Calculated properties

* orthorhombic La<sub>3</sub>Ni (space group Pnma, orthorhombic): r²SCAN net moment 0.09 μB per atom
* LiZnInN2 (space group P-4m2): r²SCAN+rVV10 net moment 0.00 μB per atom
* tetragonal Ag<sub>2</sub>Cu<sub>2</sub>O<sub>3</sub> (space group I4<sub>1</sub>/amd, tetragonal): r²SCAN net moment 0.00 μB per atom
* monoclinic scandium(III) oxide (Sc<sub>2</sub>O<sub>3</sub>) (space group C2/c, monoclinic): PBE net moment 0.00 μB per atom
* K3Pb2F11 (space group I4/mmm): r²SCAN net moment 0.00 μB per atom
* tetragonal Y<sub>2</sub>BiO<sub>3</sub>Br<sub>3</sub> (space group P4/nmm, tetragonal): r²SCAN+rVV10 net moment 0.00 μB per atom
* Cu2Al2SeS3 (space group C2): r²SCAN+rVV10 net moment 0.00 μB per atom
* orthorhombic Ra<sub>3</sub>AgO<sub>4</sub> (space group Pmmm, orthorhombic): r²SCAN net moment 0.00 μB per atom
* tetragonal TaMo<sub>2</sub>B<sub>2</sub> (space group P4/mbm, tetragonal): PBE net moment 0.00 μB per atom
* tetragonal SrPt<sub>2</sub>Si<sub>2</sub> (space group P4/nmm, tetragonal): PBE net moment 0.00 μB per atom
* orthorhombic Mn<sub>4</sub>As<sub>2</sub>S (space group Pmmn, orthorhombic): r²SCAN net moment 0.00 μB per atom
* tetragonal Li<sub>4</sub>SmTl<sub>5</sub> (space group P4/m, tetragonal): r²SCAN (remark: 4f moments left out) net moment 0.00 μB per atom
* cubic sodium tetrathiovanadate (Na<sub>3</sub>VS<sub>4</sub>) (space group I-43m, cubic): r²SCAN net moment 0.00 μB per atom
* ScK₂RbF₆ (space group #225): r²SCAN net moment 0.00 μB per atom
* Ti2FeCu3Ga2 (space group Pn-3m): r²SCAN net moment 0.00 μB per atom
* cubic LaMgNi<sub>4</sub>H<sub>7</sub> (space group F-43m, cubic): r²SCAN (remark: the magnetic order is undecided) net moment 0.00 μB per atom